With r²SCAN, we obtain for MgSSeTe4Zn5 in Pm a theoretical band-gap energy of 1.5 eV.
Calculations on the V(Ag)^{0} defect (site 4 of 5) in Ag7Au5 in Pmm2 (supercell size: 36 atoms) with r²SCAN yield a density of states within about 0.4 eV of the Fermi energy of 0.268 states/eV per atom.